Compound  Symmetry  Theory  Formation energy per atom [eV per atom]
In3GaB4As6Sb2  P1  DFT (r2SCAN)  0.08